Q: What does PBE give for LaScB4C4 [P4/m]?
A: The density of states within about 0.2 eV of the Fermi energy is 0.201 states/eV per atom.

Task: estimate the PBEsol result for Cu3Ti-type Cu3Sn (-1.2% biaxial strain in the (001) plane).
Answer: density of states within about 0.2 eV of the Fermi energy 0.264 states/eV per atom, ΔE vs. the undeformed cell 2.179 meV/atom and mean in-plane stress (negative in compression) -1.906 GPa

Task: estimate the r2SCAN+D3(BJ)-ATM result for Nb4VN5 [I4/mmm].
Answer: density of states within about 0.2 eV of the Fermi energy 0.523 states/eV per atom, spin polarisation near the Fermi level 25.88 % and maximum site-projected spin moment 1.420 μ_B

Task: estimate the LAK result for ScPb2PS6 [Fm-3m] (at 8 GPa).
Answer: density of states within about 0.2 eV of the Fermi energy 0.277 states/eV per atom

Task: estimate the PW91 result for ordered W0.5Mo0.5 [Cmmm] (-0.75% biaxial strain in the (010) plane).
Answer: density of states within about 0.2 eV of the Fermi energy 0.544 states/eV per atom, Fermi velocity averaged over the Fermi surface 7.507 10⁵ m/s and mean in-plane stress (negative in compression) -3.630 GPa

Q: What does revPBE give for Nb [Im-3m]?
A: The density of states within about 0.2 eV of the Fermi energy is 1.535 states/eV per atom and the Fermi velocity averaged over the Fermi surface is 5.542 10⁵ m/s.

Task: estimate the rev-vdW-DF2 result for WHfS2Te2 [P-6m2] (-0.5% biaxial strain in the (0001) plane).
Answer: density of states within about 0.2 eV of the Fermi energy 0.494 states/eV per atom

Task: estimate the WC result for KCdI3 [Pm-3m] (at 6 GPa).
Answer: density of states within about 0.2 eV of the Fermi energy 0.215 states/eV per atom

Q: What does LDA give for MgAgAs-type ErNiSb?
A: The density of states within about 0.2 eV of the Fermi energy is 3.989 states/eV per atom, the Fermi velocity averaged over the Fermi surface is 0.439 10⁵ m/s, the spin polarisation near the Fermi level is -93.59 % and the maximum site-projected spin moment is 2.579 μ_B.

Task: estimate the LDA (VWN) result for ZrTi3Si3Ge [Pm].
Answer: density of states within about 0.2 eV of the Fermi energy 0.313 states/eV per atom

Task: estimate the PBE result for Ta2Nb2CN3 [C2/m].
Answer: density of states within about 0.2 eV of the Fermi energy 0.308 states/eV per atom

Q: What does PBE give for In4N3As [Amm2] (+2% biaxial strain in the (010) plane, other dimensions held)?
A: The density of states within about 0.2 eV of the Fermi energy is 0.128 states/eV per atom, the ΔE vs. the undeformed cell is 8.736 meV/atom and the mean in-plane stress (negative in compression) is 3.666 GPa.

Q: What does PBEsol give for HfZrN [Cmmm] (+1% uniaxial strain along [010])?
A: The density of states within about 0.2 eV of the Fermi energy is 0.464 states/eV per atom, the ΔE vs. the undeformed cell is 1.469 meV/atom and the applied uniaxial stress (σ > 0 for tension) is 3.040 GPa.

Q: What does PBE give for WMoSb2Cl2 [P-6m2]?
A: The density of states within about 0.2 eV of the Fermi energy is 0.855 states/eV per atom.

Q: What does PBE give for layered perovskite Sr2MoO4 (at 3 GPa)?
A: The density of states within about 0.2 eV of the Fermi energy is 0.344 states/eV per atom.

Q: What does PBEsol give for Au2Sb [Fd-3m]?
A: The density of states within about 0.2 eV of the Fermi energy is 0.271 states/eV per atom.

Task: estimate the PBE+D3(BJ) result for NbMoS4 [P-6m2] (+0.75% uniaxial strain along [11-20]).
Answer: density of states within about 0.2 eV of the Fermi energy 0.431 states/eV per atom, ΔE vs. the undeformed cell 0.444 meV/atom and applied uniaxial stress (σ > 0 for tension) 1.301 GPa

Task: estimate the r2SCAN result for CaNi2P2 [I4/mmm] (+1.2% uniaxial strain along [001]).
Answer: density of states within about 0.2 eV of the Fermi energy 0.422 states/eV per atom

Q: What does PBE give for Zr3MoN4 [Cmmm] (at 3 GPa)?
A: The density of states within about 0.2 eV of the Fermi energy is 0.312 states/eV per atom.

Task: estimate the PBE result for CaF2-type CoSi2 (+1.5% biaxial strain in the (001) plane).
Answer: density of states within about 0.2 eV of the Fermi energy 0.356 states/eV per atom, Fermi velocity averaged over the Fermi surface 7.209 10⁵ m/s, ΔE vs. the undeformed cell 3.300 meV/atom and mean in-plane stress (negative in compression) 2.872 GPa

Task: estimate the LAK result for Ac2ZnSn [Fm-3m].
Answer: density of states within about 0.2 eV of the Fermi energy 0.712 states/eV per atom and Fermi velocity averaged over the Fermi surface 4.394 10⁵ m/s

Task: estimate the PBE result for MnFeCo6 [P4/mmm] (at 6 GPa).
Answer: density of states within about 0.2 eV of the Fermi energy 1.492 states/eV per atom, spin polarisation near the Fermi level 38.44 % and maximum site-projected spin moment 2.301 μ_B

Task: estimate the PBE result for Pt [Fm-3m].
Answer: density of states within about 0.2 eV of the Fermi energy 1.883 states/eV per atom and Fermi velocity averaged over the Fermi surface 4.087 10⁵ m/s

Q: What does PBE give for PbB2CGe [Ima2] (at 12 GPa)?
A: The density of states within about 0.2 eV of the Fermi energy is 0.149 states/eV per atom.